Calculated properties

formula & symmetry & system & functional & result \\
\hline
Cs$_2$RbMg$_3$H$_9$ & R$\bar{3}$m & -1% [11$\bar{2}$0] uniaxial strain & SG4 & strain energy E$_s$ 0.282 meV per atom; uniaxial tensile stress (negative in compression) -0.486 GPa \\
Na$_2$LaO$_6$I & R$\bar{3}$ & -2% isotropic strain within the (11$\bar{2}$0) plane & DFT-PBEsol & strain energy E$_s$ 6.232 meV per atom; average in-plane normal stress (+ tensile, − compressive) -3.718 GPa \\